First-principles data

When SnPbTe2 (C2/m, monoclinic) is calculated with GGA-PBE, the smallest interatomic separation is 3.209 Å.
We ran GGA-PBE on ordered RuGe0.5Si0.5 (P2_1, monoclinic) and found that its smallest interatomic separation is 2.415 Å.
We ran GGA-PBEsol on MgCdZn2O4 (Cm) and found that its smallest interatomic separation is 1.958 Å.
When CoMnGe2 (C2/m, monoclinic) is calculated with GGA-PBEsol, the smallest interatomic separation is 2.328 Å.
When AlBP2 (Cm, monoclinic) is calculated with GGA-PBEsol, the smallest interatomic separation is 1.872 Å.
When ordered Ge0.5Si0.5O2 (P2_1/c, monoclinic) is calculated with GGA-PBEsol, the smallest interatomic separation is 1.761 Å.
When BiCdS2Br (C2/m, monoclinic) is calculated with GGA-PBE, the smallest interatomic separation is 2.603 Å.
We ran GGA-PBE on HfTiO4 (C2/m) and found that its smallest interatomic separation is 1.871 Å.
When InGaAlN3 (P21) is calculated with r²SCAN, the smallest interatomic separation is 1.887 Å.
When Nb2W3 (C2/m) is calculated with GGA-PBEsol, the smallest interatomic separation is 2.697 Å.
When TiGeSi (C2/c, monoclinic) is calculated with GGA-PBEsol, the smallest interatomic separation is 2.553 Å.
When ordered PdSi0.5Ge0.5 (P2_1, monoclinic) is calculated with GGA-PBE, the smallest interatomic separation is 2.447 Å.
We ran GGA-PBEsol on Ga3AlP2As2 (Cm) and found that its smallest interatomic separation is 2.357 Å.
When ordered GeS0.2Se0.4Te0.4 (Cm, monoclinic) is calculated with GGA-PBEsol, the smallest interatomic separation is 2.532 Å.
When Sn2Ti3Sb2 (C2/m, monoclinic) is calculated with GGA-PBEsol, the smallest interatomic separation is 2.767 Å.
We ran GGA-PBEsol on GeSiN2O (Cm, monoclinic) and found that its smallest interatomic separation is 1.632 Å.